Simulation summary

Al3NiNb2 (R-3m, No. 166) | HSE06 | bulk elastic modulus 171 GPa
Mg3Hg2S5 (I-4m2) | HSE06 | theoretical electronic band gap 2.0 eV
CrCu2GeSe4 (I-42m, No. 121) | GGA-PBEsol | unit cell dimension a 5.649 Å | cell length c 10.85 Å | mass density 5.443 g/cc | average nearest-neighbor distance 2.399 Å | shortest bond length from Se to its first coordination sphere 2.382 Å | maximum distance from Se to its first-shell neighbors 2.458 Å
Al4CuCoTi2 (R-3m, No. 166), biaxially strained by +1% in the (11-20) plane, cell otherwise fixed | r²SCAN | density of states within about 0.2 eV of the Fermi energy 0.762 states/eV per atom | strain energy Es 2.249 meV/atom | average in-plane normal stress (+ tensile, − compressive) 2.624 GPa
C3H9BrSn (P21/m, No. 11) | r2SCAN+D3(BJ)-ATM | theoretical smallest direct gap 4.911 eV
In2B4PSb5 (P3m1, No. 156), -0.75% equibiaxial strain in (0001) | GGA-PBEsol | density of states within about 0.4 eV of the Fermi energy 0.332 states/eV per atom
Co3Ni5 (I-4m2) | HSE06 | formation energy from the elements -0.1 eV atom⁻¹
TaMo2O8 (P-3m1) | LDA (VWN) | density of states within about 0.4 eV of the Fermi energy 0.279 states/eV per atom